Q: What does r2SCANh give for Bi2SrBa2 (space group P-3m1) (remark: doubtful: it includes the strain energy of another functional's geometry)?
A: The energy of mixing from Sr3Bi2 and Ba3Bi2 in the P-3m1 structure is 25.50 meV/atom.